Calculated properties

[r²SCAN+rVV10] clean Si(001)-(2×1) with rebonded SB steps, reaction SiHCl3(g) → SiCl3* + H* (dissociative adsorption) at the two atoms of the upper terrace's last dimer (bare Si and bare Si), A = 4.73 nm² per surface cell (remark: the steps were kept buckled, though a level form with spins is lower in some methods): Si-Si internuclear distance across the new bond in the optimized product structure = 2.32 Å, interatomic distance of the newly created H-Si bond in the reaction product = 1.49 Å